First-principles data

- YTh (space group #123): optB88-vdW (remark: doubtful) alloy formation energy referenced to the Fm-3m phases of thorium and yttrium 14.99 meV atom⁻¹